BaGe2F6 (C2/c) was studied in r2SCAN, where its rms vibrational amplitude of Ba in the a direction at 298 K equals 0.120 Å, its rms displacement u$_{rms}$ of Ba along [010] at T = 298 K equals 0.127 Å, its u$_{rms}$ of Ba along c at 298 K equals 0.118 Å, its rms vibrational amplitude of Ge in the a direction at 298 K equals 0.126 Å, its rms displacement u$_{rms}$ of Ge along [010] at T = 298 K equals 0.166 Å and its u$_{rms}$ of Ge along c at 298 K equals 0.145 Å.
Ruddlesden–Popper Ba$_{3}$Zr$_{2}$O$_{7}$ was studied in r2SCAN, where its u$_{rms}$ of Ba along c at 298 K equals 0.076 Å, its Ba RMS displacement ⊥ c at 298 K equals 0.090 Å, its u$_{rms}$ of Zr along c at 298 K equals 0.063 Å, its Zr RMS displacement ⊥ c at 298 K equals 0.056 Å, its u$_{rms}$ of O along c at 298 K equals 0.100 Å and its O RMS displacement ⊥ c at 298 K equals 0.108 Å.
Within r2SCAN, Sc$_{5}$Sb$_{3}$S (P6$_{3}$/mcm) is found to have a u$_{rms}$ of Sc along c at 298 K of 0.096 Å, a Sc RMS displacement ⊥ c at 298 K of 0.080 Å, a u$_{rms}$ of Sb along c at 298 K of 0.093 Å, a Sb RMS displacement ⊥ c at 298 K of 0.072 Å, a u$_{rms}$ of S along c at 298 K of 0.074 Å and a S RMS displacement ⊥ c at 298 K of 0.082 Å.
CoMn2TiO6 (R3) was studied in r2SCAN+U, where its u$_{rms}$ of O along c at 298 K equals 0.078 Å and its O RMS displacement ⊥ c at 298 K equals 0.072 Å.
Within r2SCAN, MgZn$_{2}$P$_{2}$ (P$\bar{3}$m1) is found to have a u$_{rms}$ of Mg along c at 298 K of 0.113 Å, a Mg RMS displacement ⊥ c at 298 K of 0.122 Å, a u$_{rms}$ of Zn along c at 298 K of 0.114 Å, a Zn RMS displacement ⊥ c at 298 K of 0.097 Å, a u$_{rms}$ of P along c at 298 K of 0.091 Å and a P RMS displacement ⊥ c at 298 K of 0.087 Å.
CaGaF5 (C2/c) was studied in r2SCAN, where its rms vibrational amplitude of Ca in the a direction at 298 K equals 0.082 Å, its rms displacement u$_{rms}$ of Ca along [010] at T = 298 K equals 0.087 Å, its u$_{rms}$ of Ca along c at 298 K equals 0.089 Å, its rms vibrational amplitude of Ga in the a direction at 298 K equals 0.077 Å, its rms displacement u$_{rms}$ of Ga along [010] at T = 298 K equals 0.078 Å and its u$_{rms}$ of Ga along c at 298 K equals 0.076 Å.
Within r2SCAN+U+rVV10, Sr$_{2}$FeO$_{3}$Br (P4/nmm) is found to have a u$_{rms}$ of Br along c at 298 K of 0.109 Å and a Br RMS displacement ⊥ c at 298 K of 0.095 Å.
Within r2SCAN, calcium hydroxide-II is found to have an rms vibrational amplitude of H in the a direction at 298 K of 0.154 Å, an rms displacement u$_{rms}$ of H along [010] at T = 298 K of 0.159 Å and a u$_{rms}$ of H along c at 298 K of 0.180 Å.
CaGeO3 wollastonite (P-1) was studied in r2SCAN, where its rms vibrational amplitude of O in the a direction at 298 K equals 0.110 Å, its rms displacement u$_{rms}$ of O along [010] at T = 298 K equals 0.102 Å and its u$_{rms}$ of O along c at 298 K equals 0.102 Å.
Within r2SCAN, Na$_{5}$Nd$_{4}$Si$_{4}$O$_{16}$F (I$\bar{4}$) is found to have a u$_{rms}$ of O along c at 298 K of 0.102 Å, an O RMS displacement ⊥ c at 298 K of 0.099 Å, a u$_{rms}$ of F along c at 298 K of 0.152 Å and a F RMS displacement ⊥ c at 298 K of 0.096 Å.
Ca3TeO6 (P21/c) was studied in r2SCAN, where its rms vibrational amplitude of Ca in the a direction at 298 K equals 0.082 Å, its rms displacement u$_{rms}$ of Ca along [010] at T = 298 K equals 0.076 Å, its u$_{rms}$ of Ca along c at 298 K equals 0.087 Å, its rms vibrational amplitude of Te in the a direction at 298 K equals 0.055 Å, its rms displacement u$_{rms}$ of Te along [010] at T = 298 K equals 0.053 Å and its u$_{rms}$ of Te along c at 298 K equals 0.056 Å.
Within r2SCAN+U, Mn2ZrGe4O12 (P4/nbm) is found to have a u$_{rms}$ of Mn along c at 298 K of 0.085 Å, a Mn RMS displacement ⊥ c at 298 K of 0.094 Å, a u$_{rms}$ of Zr along c at 298 K of 0.061 Å, a Zr RMS displacement ⊥ c at 298 K of 0.058 Å, a u$_{rms}$ of Ge along c at 298 K of 0.063 Å and a Ge RMS displacement ⊥ c at 298 K of 0.065 Å.
Within r2SCAN, Ba$_{2}$Pd(AsO$_{4}$)$_{2}$ (C2/m) is found to have an rms vibrational amplitude of As in the a direction at 298 K of 0.083 Å, an rms displacement u$_{rms}$ of As along [010] at T = 298 K of 0.088 Å, a u$_{rms}$ of As along c at 298 K of 0.091 Å, an rms vibrational amplitude of O in the a direction at 298 K of 0.103 Å, an rms displacement u$_{rms}$ of O along [010] at T = 298 K of 0.122 Å and a u$_{rms}$ of O along c at 298 K of 0.121 Å.
Mg2OS (Pmmn) was studied in r2SCAN, where its rms vibrational amplitude of Mg in the a direction at 298 K equals 0.092 Å, its rms displacement u$_{rms}$ of Mg along [010] at T = 298 K equals 0.080 Å, its u$_{rms}$ of Mg along c at 298 K equals 0.087 Å, its rms vibrational amplitude of O in the a direction at 298 K equals 0.076 Å, its rms displacement u$_{rms}$ of O along [010] at T = 298 K equals 0.062 Å and its u$_{rms}$ of O along c at 298 K equals 0.074 Å.
Within r2SCAN+U, CuFeAlO4 (P4122) is found to have a u$_{rms}$ of O along c at 298 K of 0.072 Å and an O RMS displacement ⊥ c at 298 K of 0.068 Å.
Within r2SCAN+rVV10, PbSbF$_{7}$ (P$\bar{1}$) is found to have an rms vibrational amplitude of F in the a direction at 298 K of 0.127 Å, an rms displacement u$_{rms}$ of F along [010] at T = 298 K of 0.131 Å and a u$_{rms}$ of F along c at 298 K of 0.142 Å.
potassium barium phosphate (Pnma) was studied in r2SCAN, where its rms vibrational amplitude of K in the a direction at 298 K equals 0.145 Å, its rms displacement u$_{rms}$ of K along [010] at T = 298 K equals 0.113 Å, its u$_{rms}$ of K along c at 298 K equals 0.128 Å, its rms vibrational amplitude of Ba in the a direction at 298 K equals 0.082 Å, its rms displacement u$_{rms}$ of Ba along [010] at T = 298 K equals 0.100 Å and its u$_{rms}$ of Ba along c at 298 K equals 0.087 Å.
Within r2SCAN, BaAl$_{2}$P$_{2}$ (P2$_{1}$/c) is found to have an rms vibrational amplitude of P in the a direction at 298 K of 0.091 Å, an rms displacement u$_{rms}$ of P along [010] at T = 298 K of 0.095 Å and a u$_{rms}$ of P along c at 298 K of 0.092 Å.
ZnWN$_{2}$ (P6$_{3}$mc) was studied in r2SCAN, where its u$_{rms}$ of Zn along c at 298 K equals 0.050 Å, its Zn RMS displacement ⊥ c at 298 K equals 0.093 Å, its u$_{rms}$ of W along c at 298 K equals 0.041 Å, its W RMS displacement ⊥ c at 298 K equals 0.040 Å, its u$_{rms}$ of N along c at 298 K equals 0.055 Å and its N RMS displacement ⊥ c at 298 K equals 0.059 Å.
Within r2SCAN, Nb$_{2}$Ru$_{3}$Ge$_{2}$ (R3m) is found to have a u$_{rms}$ of Nb along c at 298 K of 0.059 Å, a Nb RMS displacement ⊥ c at 298 K of 0.057 Å, a u$_{rms}$ of Ru along c at 298 K of 0.056 Å, a Ru RMS displacement ⊥ c at 298 K of 0.054 Å, a u$_{rms}$ of Ge along c at 298 K of 0.069 Å and a Ge RMS displacement ⊥ c at 298 K of 0.065 Å.
Within r2SCAN+U, Ge$_{2}$V$_{2}$O$_{7}$ (C2/c) is found to have an rms vibrational amplitude of Ge in the a direction at 298 K of 0.079 Å, an rms displacement u$_{rms}$ of Ge along [010] at T = 298 K of 0.079 Å, a u$_{rms}$ of Ge along c at 298 K of 0.078 Å, an rms vibrational amplitude of V in the a direction at 298 K of 0.081 Å, an rms displacement u$_{rms}$ of V along [010] at T = 298 K of 0.067 Å and a u$_{rms}$ of V along c at 298 K of 0.076 Å.
Within r2SCAN, CaMgAu (Pnma) is found to have an rms vibrational amplitude of Ca in the a direction at 298 K of 0.108 Å, an rms displacement u$_{rms}$ of Ca along [010] at T = 298 K of 0.110 Å, a u$_{rms}$ of Ca along c at 298 K of 0.108 Å, an rms vibrational amplitude of Mg in the a direction at 298 K of 0.110 Å, an rms displacement u$_{rms}$ of Mg along [010] at T = 298 K of 0.110 Å and a u$_{rms}$ of Mg along c at 298 K of 0.108 Å.
BiCr$_{3}$(BO$_{3}$)$_{4}$ (R32) was studied in r2SCAN+U, where its u$_{rms}$ of O along c at 298 K equals 0.089 Å and its O RMS displacement ⊥ c at 298 K equals 0.074 Å.
barium thiosilicate (Pnma) was studied in r2SCAN+rVV10, where its rms vibrational amplitude of Ba in the a direction at 298 K equals 0.110 Å, its rms displacement u$_{rms}$ of Ba along [010] at T = 298 K equals 0.125 Å, its u$_{rms}$ of Ba along c at 298 K equals 0.149 Å, its rms vibrational amplitude of Si in the a direction at 298 K equals 0.094 Å, its rms displacement u$_{rms}$ of Si along [010] at T = 298 K equals 0.092 Å and its u$_{rms}$ of Si along c at 298 K equals 0.098 Å.